compound, space group, functional, result
Ag3CeTe3, R-3, r2SCAN+rVV10, atomic volume 28.2 Å³/atom
ZnAg3La2, Pmm2, r²SCAN, average volume of lanthanum atoms by Bader partitioning 23.7 Å^3; average volume of silver atoms by Bader partitioning 25.5 Å^3; average volume of zinc atoms by Bader partitioning 21.4 Å^3